Q: What does PET-OMat-S (machine-learned potential) give for tetragonal Zn<sub>2</sub>CuMgSe<sub>4</sub> [I-42m] (-2% uniaxial strain along [100])?
A: The E<sub>strained</sub> − E<sub>unstrained</sub> is 0.757 meV per atom and the axial stress under uniaxial loading (tensile positive) is -0.518 GPa.